Calculations on cadmium on the indium sublattice at the In-core 30° Shockley partial dislocation in indium monophosphide (InP) in #216 (Burgers vector 1/6⟨112⟩, line along ⟨110⟩, glide plane (111), core structure: glide set, with its core atoms paired along the line, one defect per 16.7 Å of line) with DFT-r2SCAN yield a nearest-neighbour distance of Cd in the bulk, charge state -1 of 2.56 Å and a Löwdin partial charge of Cd in the bulk for the -1 charge state of 1.30 e.